DFT results

1. TaRhTe4 in Pmn21, No. 31, (001) face: learned potential, on a structure that it relaxed and DFT didn't ΔE_O* (MLFF energy and relaxation, not DFT-relaxed) 1.89 eV, ML-potential ΔE_ads(CO) on the ML-relaxed, not DFT-relaxed, structure -0.12 eV, MLIP-predicted ΔE_O* − ΔE_CO* on a structure relaxed with the MLIP only 2.00 eV